With DFT (r2SCAN), we obtain for rhombohedral gallium(II) telluride (GaTe) (space group R3m) a refractive index n⊥ for polarisation normal to c of 3.052 and an index of refraction for c-polarized light of 2.653.